Simulation summary

Q: What does DFT (r2SCAN) give for MgAu5In2 (I4/mmm, No. 139)?
A: The maximum ρλ over the transport axes is 13.7 ×10⁻¹⁶ Ω m².

Q: What does DFT (r2SCAN) give for Y2Ni5Ga4 (Fmmm)?
A: The maximum ρλ over the transport axes is 21.1 ×10⁻¹⁶ Ω m² and the spin polarization P of the electric current is 1 %.

Q: What does DFT (r2SCAN) give for Ag2AuF (P4/mmm, No. 123)?
A: The maximum ρλ over the transport axes is 57.8 ×10⁻¹⁶ Ω m².

Task: estimate the DFT (r2SCAN) result for Ba2Zn4AlGe3 (P-4m2, No. 115).
Answer: maximum ρλ over the transport axes 112 ×10⁻¹⁶ Ω m²

Q: What does DFT (r2SCAN) give for V3As2 (C2/m, No. 12)?
A: The maximum ρλ over the transport axes is 52.5 ×10⁻¹⁶ Ω m².

Task: estimate the DFT (r2SCAN) result for Os (P6_3/mmc, No. 194).
Answer: maximum ρλ over the transport axes 6.49 ×10⁻¹⁶ Ω m²

Task: estimate the DFT (r2SCAN) result for NbVW2 (Immm, No. 71).
Answer: maximum ρλ over the transport axes 7.60 ×10⁻¹⁶ Ω m²

Task: estimate the DFT (r2SCAN) result for Rh2VIn (P4/mmm, No. 123).
Answer: maximum ρλ over the transport axes 24.1 ×10⁻¹⁶ Ω m²

Q: What does DFT (r2SCAN) give for Ca2PdGa3 (Cm, No. 8)?
A: The maximum ρλ over the transport axes is 34.5 ×10⁻¹⁶ Ω m².

Task: estimate the DFT (r2SCAN) result for Ti3Zn2In2 (Cmmm).
Answer: maximum ρλ over the transport axes 56.7 ×10⁻¹⁶ Ω m²

Task: estimate the DFT (r2SCAN) result for La2Pd3AgAs4 (P-4m2, No. 115).
Answer: maximum ρλ over the transport axes 43.2 ×10⁻¹⁶ Ω m²

Task: estimate the DFT (r2SCAN) result for TaZn2In (P4/mmm).
Answer: maximum ρλ over the transport axes 18.5 ×10⁻¹⁶ Ω m²